Within PBEsol, Ni_{Pt}^{×} in PtNi5Al6 in P4/mmm (48-atom host supercell) is found to have a density of states within about 0.4 eV of the Fermi energy of 0.423 states/eV per atom.
A sheet of Cu2STe in P4mm (1 layer) was studied in rev-vdW-DF2 (remark: doubtful), where its E_vac − EF equals 6.27 eV.
Within r²SCAN, the (110) YZr2Ga surface in Cmcm (12.5 Å thick film) is found to have a surface energy σ of 1.57 J/m2.
Within HSEsol, Mg3SSe2 in Immm is found to have a theoretical energy band gap of 2.83 eV.
Within PBEsol, the (001) ErPdGa surface in Pnma (3.8 Å thick film) is found to have a total magnetic moment per atom of 0.81 μ_B/atom.
the (100) CSi7 surface in C2/m (7.5 Å thick film) was studied in vdW-DF-cx, where its E_vac − EF equals 4.77 eV.
Within DSH, Ti_{Sc} in Ra2ScCuO4 in P4/mmm (1 of 4 replaced) is found to have a theoretical gap between the highest occupied and lowest unoccupied levels of 0.000 eV, a total magnetization of the cell of 1 Bohr magnetons and a maximum local spin moment of 0.211 Bohr magnetons.
Within PBEsol, Sb_{Se} in Sr2Fe3O3Se2 in Pbam (1 of 8 replaced) is found to have a density of states within about 0.4 eV of the Fermi energy of 0.570 states/eV per atom, a spin polarization ratio near the Fermi energy of -41.20 %, a total magnetization of the cell of 42.51 Bohr magnetons and a maximum local spin moment of 3.115 Bohr magnetons.
Within SevenNet-l3i5 (machine-learned potential), Sr4CaCdPNBi2 in P4mm is found to have a formation enthalpy of -0.80 eV/atom.
Within HSE06, H_{i}^{×} in PtPd3 in I4/mmm (32-atom host supercell) is found to have a density of states within about 0.4 eV of the Fermi energy of 1.197 states/eV per atom.
PdAu12In6 in R-3 was studied in r²SCAN, where its V/N equals 19.3 A^3/atom.
N_{B} in hP16-tungsten triboride in P63/mmc (1 of 36 replaced) was studied in HSE06, where its density of states within about 0.4 eV of the Fermi energy equals 0.131 states/eV per atom.
the (11-20) NiAgCu2 surface in R-3m (6.6 Å thick film) was studied in HSE06 (remark: doubtful: it includes the strain energy of another functional's geometry), where its surface energy σ equals 1.14 J/m2.
Within HSEsol, the (11-20) CaHg2 surface in P6/mmm (12.2 Å thick film) is found to have an E_vac − EF of 3.94 eV.
the (010) Y6CSe3S2 surface in C2/m (11.6 Å thick film) was studied in r²SCAN, where its mean nearest-neighbour distance equals 2.627 Å, its z_max − z_min of the slab's atomic positions equals 10.09 Å and its minimum interatomic distance equals 2.388 Å.
Within r²SCAN, Zr5Pb3Se in P63/mcm is found to have a cell length a of 8.713 Å and a c of 6.121 Å.